Computed values

r2SCAN+rVV10 predicts that a surface O atom (bonded to H and Si, and to Fe of the adsorbate; donating an H bond to O; 0.3 Å below the adsorbate-free surface's top heavy atom) beside the adsorbed product of the step Fe(CO)5 → Fe(CO)4* + CO on (101) surface of α-cristobalite SiO$_2$ with a single-silanol density of 4.9 nm⁻² (surface coverage 0.61 nm⁻²) (remark: the product may have lower forms) has a bond length d(O-H) of 0.97 angstrom, a bond length d(O-Si) of 1.65 angstrom, a distance from surface O to the bonded Fe atom of the adsorbate of 2.13 angstrom and a H···O hydrogen-bond length (as donor) of 2.26 angstrom.

PBEsol (partly with r2SCAN force constants) + T-matrix and Boltzmann transport predicts that erbium on the hafnium site in monoclinic HfO$_2$ (P2$_1$/c) (direction-averaged, defect charge -1, carrier-phonon scattering not included) (remark: the same calculation in r2SCAN missed its lab check on dopants that give free carriers; the defect's scattering is probably a little low; the host's anharmonic force constants fit less well than usual) has a defect concentration for a 10% reduction in lattice thermal conductivity at 300 K of 3.7e+20 cm^-3.

PBE0-D3(BJ)//ωB97X-D3(BJ) (ωB97X-V for some structures) gives the gas-phase oxidative addition Ru(PhEt) + CH4 → RuH(PhEt)(CH3) (PhEt: ethylbenzene) (remark: the same calculation in ωB97M-V missed its lab check on transition metals' reaction enthalpies) an enthalpy change from reactants to products at 298 K of -77.3 kJ mol⁻¹.

HSE06 + one-dimensional multiphonon theory gives interstitial nitrogen in zinc-blende SiC (spin magnetic moments of 0 and 1 μB in charge states +1 and 0, respectively) (remark: the spin is unsure; such values missed their lab check badly, and real capture can be far faster) a direct NMP hole capture cross section, 300 K, charge state 0 of 2.7e-17 cm², a direct NMP hole capture cross section, 150 K, charge state 0 of 3e-17 cm², a direct NMP hole capture cross section, 450 K, charge state 0 of 3.3e-17 cm², a hole trapping coefficient at 300 K via direct multiphonon emission, trap charge state 0 prior to capture of 2.4e-10 cm³/s and an E$_a$(σ$_p$) near 300 K, q = 0 before capture of 0.01 eV.

HSE06 on r2SCAN geometries gives a Ga atom (with a share of the trapped electrons; neighbours O at 1.86, 1.86 and 1.97 Å; nearest metal Ga at 2.57 Å; 1.44 Å from the defect) at an O vacancy (charge 0; the missing O was bonded to 2 Ga and 1 Zn; nearest metals Ga at 1.4 Å, Zn at 1.7 Å, Ga at 1.8 Å, Zn at 3.3 Å and Ga at 3.5 Å) in non-crystalline Ga-Zn oxide of metal composition Ga:Zn = 2:1 (remark: such values missed their lab check; a learned potential made the glass; the sign means little, as η is near 1) a ⁷¹Ga quadrupole coupling constant (C_Q) of 21.3 MHz and an asymmetry η$_Q$ of the quadrupole coupling tensor of 0.96.

r2SCAN meta-GGA gives an O vacancy near an interface of the Hf$_{0.5}$Zr$_{0.5}$O$_2$/SiO$_2$/Si(001) stack (1.1 Å into the amorphous Hf0.5Zr0.5O2 from interface 2, the first interface of SiO2 with Hf0.5Zr0.5O2, at a site bonded to 1 Hf + 2 Zr) (remark: one site in one model; not converged with the cell's size; a lower structure may be missing; the same calculation in HSE06 missed its lab check) an effective Hubbard correlation energy U of the defect at charge +1 of 0.11 eV.

r2SCAN meta-GGA predicts that an O vacancy with added H near the interface of amorphous ZrO2 on amorphous Al2O3 (0.9 Å into the amorphous Al2O3 from interface 1) (remark: one site in one model; includes a wider rearrangement of the stack; not checked against measurements) has a binding energy versus interstitial H 4.7 Å into amorphous Al$_2$O$_3$, positive if bound, n-type limit with E$_F$ at the a-ZrO$_2$ CBM of 0.31 eV.

LAK on r2SCAN geometries predicts that an O atom (bonded to 3 Ga; 2.91 Å from the defect) at an O vacancy holding two H (charge +2; as one H on metal and a hydroxyl; the missing O was bonded to 3 Ga; nearest metals Ga at 1.9 Å, Ga at 1.9 Å, Ga at 3.1 Å, Ga at 3.8 Å and Ga at 3.9 Å) in non-crystalline In-Ga oxide of metal composition In:Ga = 1:5 (remark: such values missed their lab check; a learned potential made the glass) has an electric quadrupole coupling constant C_Q of the O-17 nucleus of 6.85 MHz.

optB88-vdW//rev-vdW-DF2 gives the reaction Hf(N(CH3)2)3* → Hf(N(CH3)2)2* + N(CH3)2* on Si-terminated HfSi(210) (axes b < c < a) (remark: the same calculation in rev-vdW-DF2 missed its lab check; the saddle has no imaginary mode on a rigid slab) an activation barrier relative to the adsorbed reactant of 1.34 eV.

rev-vdW-DF2 predicts that the reaction cyclo[CH(O)CHCHCHCH]* → (Cp)* + O* on Ir(100) (remark: not checked against measurements) has a reaction energy with each species adsorbed separately of -0.77 eV.

optB88-vdW//rev-vdW-DF2 gives the reaction MoO2(acac)2* → MoO(acac)2* + O* on Mo(110) precovered with 9.1 CO per nm² (1.75 nm² cell, acac: acetylacetonate) (remark: the same calculation in rev-vdW-DF2 missed its lab check on clean surfaces' barriers; the barrier may be too high, as the path starts above the reactants' lowest state) an activation barrier relative to the adsorbed reactant of 0.64 eV and an apparent activation energy relative to the gas-phase reactant of -3.30 eV.

HSE06 hybrid DFT predicts that hafnium on the aluminum site adjacent to silicon on the aluminum site in sapphire (Al$_2$O$_3$) (lowest formation energy configuration for each q) (remark: the pair may not be bound; not checked against measurements) has a lowest principal elastic dipole moment at charge +2 and E$_F$ = E$_v$ (positive sign: defect expands the lattice) of 7.6 eV, an intermediate principal value of the elastic dipole tensor (positive = expansive) for charge state +2, Fermi level at the VBM of 10.4 eV and a P$_{max}$(q = +2, E$_F$ = E$_{VBM}$), largest eigenvalue of the elastic dipole tensor (positive = expansion) of 22.9 eV.

r2SCAN meta-GGA predicts that Nb on Cd's site in zinc-blende CdTe (F-43m) (net spin 1 μB at charge +2 and 2 μB at charge +1) (remark: one charge would lose its carrier to a band; such values missed their lab check) has an energy released on relaxing charge state +2 from the equilibrium geometry of charge state +1 to its own of 0.21 eV, a Huang–Rhys factor in charge state +2, starting from the geometry of charge state +1 of 14, an effective mode energy in charge state +2, one-dimensional +2/+1 configuration coordinate of 14 meV, an energy released on relaxing charge state +1 from the equilibrium geometry of charge state +2 to its own of 0.22 eV, a Huang–Rhys factor in charge state +1, starting from the geometry of charge state +2 of 15 and an effective mode energy in charge state +1, one-dimensional +2/+1 configuration coordinate of 15 meV.

PBEsol ΔSCF on r2SCAN+rVV10 geometries predicts that a C atom (bonded to 3 H and Si; one of 3 alike) of intact adsorbed SiMe3Cl on bare InP(110) (coverage 0.68 per nm²) (remark: not checked against measurements) has a C 1s BE shift referenced to C attached to 3 H and one Si in chlorotrimethylsilane vapor of -0.32 eV.

HSE06+D3(BJ) gives V_O near the interface of amorphous SiO$_2$ deposited on monolayer MoS$_2$ (in a-SiO$_2$, 7.5 Å from interface 1, site bonded to 2 Si, E$_F$ at the monolayer MoS$_2$ VBM, referenced to molecular O$_2$) (remark: one site in one model; not checked against measurements) a formation energy, charge state +1 of 7.19 eV and a formation energy, charge state 0 of 5.75 eV.

LC-ωPBE-D3(BJ)/SMD//B3LYP-D4 gives F⁻-induced Hf–O bond scission in the HfO$_2$ model cluster Hf(OH)$_3$-OHf(OH)$_3$ in water (2 additional explicit water molecules, 1 M etchant, pathway in which the metal first binds the incoming group) (remark: this method missed its lab check; includes the metal's uptake of water; the metal may hold too few waters; forms with a further bridge, which can be much lower, were left out) a free energy of the product complex with respect to the isolated reactants at 25 °C of -59.3 kJ mol⁻¹.